Computed values

According to PBEsol on r²SCAN+rVV10 geometries, an unsupported (111) nanosheet comprising 5 cationic layers of orthorhombic Pbcn-ZrO$_2$ (5.0 x 5.6 x 5.2 Å reference cell for hkl, uncovered surfaces) (remark: not checked against measurements) has a parent-crystal ΔE vs. bulk monoclinic (P21/c) of 159.5 meV per cation. At the HSE06 on r²SCAN+rVV10 geometries level, a Pca2_1 Hf$_{0.5}$Zr$_{0.5}$O$_2$ (001) slab in vacuum (6 cation layers) (clean slab, polar axis along c, alternating Hf/Zr layers, in-plane lattice constants optimized, areas and face polarity labels taken from the as-cut slab) (remark: not checked against measurements) shows a parent-crystal ΔE vs. bulk monoclinic (P21/c) of 67.1 meV per cation.